According to PBEsol+DMFT, an InNiSb(110) slab (space group F-43m) (10.9 Å film) has a largest lasting moment of a d shell in the paramagnet of 0.072 μB, a largest instantaneous moment of a d shell of 0.959 μB and a mass enhancement of the quasiparticles of 1.177.
At the r2SCAN meta-GGA level, a MgNi<sub>4</sub>P<sub>2</sub>(11-20) slab (space group R-3m) (9.4 Å film) shows a mean distance to the nearest neighbour of 2.282 Å, a distance between the film's outermost nuclei of 7.852 Å and a shortest distance between two atoms of 2.187 Å.